methylated amorphous SiO2 (a model of SiOCH), with 2.8 Si-CH3 and 1.4 OH per nm², reaction O-H* + Hf(NMe2)4 → O-Hf(NMe2)3* + HNMe2 (Hf(NMe2)4 = tetrakis(dimethylamido)hafnium) at a full inhibitor layer of acetic acid (bound by AcOH + OH* → C2H3O2* + H2O; 0.7 per nm²), 1.45 nm² cell, gas at 10 Pa; transition-state theory on r2SCAN+rVV10 (remark: not checked against measurements; from a constrained structure, not a true saddle; one patch of a glass that a learned potential made; the slab may have a lower form; the top may be a constrained point on the way into the layer; with estimated vibrations); log10 of the net rate per site in s⁻¹, ignoring competing reactions (150 °C) -3.9; log10 of the net rate per site in s⁻¹, ignoring competing reactions (250 °C) -4.2; log10 of the net rate per site in s⁻¹, ignoring competing reactions (350 °C) -4.3
β-Si3N4(0001) with 6.0 Cl and 6.0 NH per nm², reaction aniline → NHPh* + H* (by N-H scission, opening one of the surface's Si-N bonds), 1.50 nm² cell, gas at 10 Pa; transition-state theory on ωB97M-V//r2SCAN+rVV10 (remark: r2SCAN+rVV10 missed its lab check on sticking probabilities; a higher saddle may lie on the way; the product can fall back, so it assumes a further step that takes 1 s; with estimated vibrations); log10 of the net rate per site in s⁻¹, ignoring competing reactions (150 °C) -30.2; log10 of the net rate per site in s⁻¹, ignoring competing reactions (250 °C) -24.8; log10 of the net rate per site in s⁻¹, ignoring competing reactions (350 °C) -22.4; log10 of the net rate per site in s⁻¹, ignoring competing reactions (450 °C) -21.3